DFT results

Q: What does DFT (r2SCAN) give for Ra2AgO3 (No. 12)?
A: The energy required to liberate one O2 molecule is 2.64 eV per molecule and the weight fraction released as O2 in the first step is 2.6 %.